First-principles data

Crystal  Symmetry  Theory  Cell volume per atom [Å^3/atom]
MgTiCl6  P3  PET-OMAD-S (machine-learned potential)  23